Task: estimate the r2SCAN+rVV10 result for monoclinic RbSiF5 in P21/c, No. 14.
Answer: formation energy per atom -3.4 eV/atom

Task: estimate the r2SCAN result for orthorhombic Ni5Zn3Ga2 in Cmmm, No. 65.
Answer: formation energy per atom -0.3 eV/atom

Task: estimate the HSEsol result for MgSO4 in I-4.
Answer: calculated minimum direct energy gap 7.48 eV, ρ 1.91 g/cm^3 and energy above the convex hull of competing phases 42 meV atom⁻¹
Experimentally, MgSO4 (orthorhombic) has a density of 2.93 g/cm³ (observed density).

Q: What does r2SCANh give for tetragonal SrHfN2 in P4/nmm, No. 129?
A: The mean atomic volume is 17 Å^3/atom.

Q: What does r2SCAN give for trigonal LiAlAs in P-3m1, No. 164?
A: The r2SCAN-calculated ε_inf is 8.41.

Task: estimate the r2SCAN+U result for WAs2O7 in C2.
Answer: net spin moment 0.0 μ_B/atom

Task: estimate the r2SCAN result for orthorhombic Fe7Cu2 in Fmmm, No. 69.
Answer: ρ 8.16 g/cm^3, energy above the convex hull of competing phases 32 meV atom⁻¹, atomization energy per atom 4.46 eV/atom and density of states at the Fermi energy 0.64 per eV per atom

Task: estimate the r2SCAN+U result for monoclinic ZnV2TeO8 in P21/c, No. 14.
Answer: compression modulus 44 GPa

Task: estimate the r2SCAN result for tetragonal TaIrSn in P42/mmc, No. 131.
Answer: net spin moment 0.0 μ_B/atom

Task: estimate the r2SCAN result for rhombohedral Os5Pd2 in R-3m, No. 166.
Answer: compression modulus 326 GPa

Q: What does r2SCAN+D4 give for monoclinic GeSe2 in P21/c, No. 14?
A: The shear modulus of elasticity is 8 GPa and the elastic modulus is 19 GPa.
Measurements on GeSe2 (amorphous) find a shear modulus of 10 GPa and a Young's modulus of 27.5 GPa.

Task: estimate the r2SCAN result for the (001) surface of LiMgOF in P4/nmm.
Answer: surface formation energy 0.5 J/m²

Task: estimate the r2SCAN result for Ca6Ni16Si7 in R3m.
Answer: shear modulus of elasticity 52 GPa and elastic modulus 136 GPa

Q: What does r2SCAN give for triclinic LiReO4 in P-1, No. 2?
A: The shear modulus of elasticity is 17 GPa and the elastic modulus is 42 GPa.

Q: What does r2SCAN give for monoclinic WSeS in Cm, No. 8?
A: The net spin moment is 0.0 μ_B/atom.

Task: estimate the r2SCAN result for cubic NaCu3Ti2Ta2O12 in Pn-3, No. 201 (remark: the magnetic order is undecided).
Answer: net spin moment 0.1 μ_B/atom

Q: What does r2SCAN give for the (121) orthorhombic AgInSnSe2S2 surface in Imma, No. 74 (remark: perhaps lowered by a distortion)?
A: The surface formation energy is 0.4 J/m².

Q: What does HSE06 give for monoclinic LiCuMgSnS4 in Pc, No. 7?
A: The calculated minimum direct energy gap is 2.24 eV and the calculated E_gap with SO coupling is 2.24 eV.

Task: estimate the r2SCAN+rVV10 result for Li2CaOS in P63/mmc.
Answer: net spin moment 0.0 μ_B/atom

Task: estimate the r2SCAN result for the (113) tetragonal Hf8CuAu3 surface in P4/mmm, No. 123.
Answer: work function Φ 4.1 eV

Q: What does r2SCAN give for the (12-30) trigonal Zn13VO14 surface in P3, No. 143 (remark: on the Zn6VO7 side of (12−30), with the saddle 0.25 eV below the gas)?
A: The energy barrier for dissociating gaseous NH3 on the surface (r²SCAN) is 0.00 eV.

Q: What does r2SCAN give for Cs3SnF5 in Ibam?
A: The formation energy per atom is -2.8 eV/atom.

Task: estimate the r2SCAN+rVV10 result for trigonal BiAlGeO6 in P312, No. 149.
Answer: shear modulus of elasticity 125 GPa and elastic modulus 311 GPa

Q: What does r2SCAN give for Hf2CrCo3 in R-3m?
A: The formation energy per atom is -0.2 eV/atom.

Task: estimate the r2SCAN result for Zr3Ge2N2 in R-3m.
Answer: shear modulus of elasticity 92 GPa and elastic modulus 231 GPa

Task: estimate the r2SCAN+rVV10 result for the (0001) trigonal SiSe2 surface in P-3m1, No. 164.
Answer: VBM depth below vacuum 6.0 eV

Task: estimate the r2SCAN result for the (051) orthorhombic Co2WN3 surface in Imm2, No. 44.
Answer: surface formation energy 1.3 J/m²

Task: estimate the r2SCAN result for tetragonal Co7AsP3 in I4/mmm, No. 139.
Answer: compression modulus 184 GPa

Q: What does r2SCAN give for NaAc3CdO6 in R3m?
A: The ρ is 7.84 g/cm^3, the energy above the convex hull of competing phases is 82 meV atom⁻¹ and the atomization energy per atom is 5.51 eV/atom.

Q: What does HSE06 give for monoclinic ordered Mg0.4Hg0.2Zn0.4S in C2, No. 5?
A: The calculated bandgap energy is 3.0 eV.

Task: estimate the r2SCAN result for the (1015) tetragonal Na2Th8(CN2)5N8 surface in I4/mmm, No. 139 (remark: the crystal distorts in a learned potential).
Answer: CBM depth below vacuum (semi-local functional) 2.15 eV and ionization energy (IE) calculated with a semilocal XC functional 3.78 eV

Q: What does r2SCAN give for hexagonal BaRu2Ga9 in P6/mmm, No. 191?
A: The compression modulus is 81 GPa.